Calculated properties

methylated a-SiO2 representing SiOCH, with surface densities of 2.8 nm⁻² for Si-CH3 and 1.4 nm⁻² for OH, reaction [C4H12NSi]* + Ru(tmm)(CO)3 → [C4H12NSi]Ru(tmm)(CO)2* + CO (Ru(tmm)(CO)3 = tricarbonyl(trimethylenemethane)ruthenium) at a full inhibitor layer of bis(dimethylamino)dimethylsilane (bound by SiMe2(NMe2)2 + H* → SiC4H12N* + C2H7N; 0.7 per nm²), 1.45 nm² slab cell, gas phase at 10 Pa by transition-state theory on r²SCAN+rVV10 (remark: not checked against measurements; an unconfirmed saddle; one patch of a glass that a learned potential made; the slab may have a lower form; with estimated vibrations) => log10 of net reaction events per site per second at 150 °C, disregarding competing reactions -17.6, log10 of net reaction events per site per second at 250 °C, disregarding competing reactions -14.3, log10 of net reaction events per site per second at 350 °C, disregarding competing reactions -12.1